Sn₅BiSb₄ (tin bismuth antimonide) (#139) by r2SCAN+rVV10 -> permittivity at 633 nm (ε1) -37, permittivity at 633 nm (ε2) 21
Ba₃MnRu₂O₉ (barium manganese ruthenium oxide) (#164) by r2SCAN+U -> formation energy -2.29 eV per atom